crystal	space group	functional	E_f [eV atom⁻¹]	experimental value
C6H8Cl3NO	P21/c	r2SCAN+rVV10	-0.36	-
AuPbSb	P63mc	r2SCAN+rVV10	-0.07	-
TlOs(PO4)2	P-3	DFT-r2SCAN	-1.81	-
tellurium dioxide (TeO2)	P-1	DFT-r2SCAN	-1.03	TeO2 (P41212): formation enthalpy = -322.6 kJ/mol (298 K)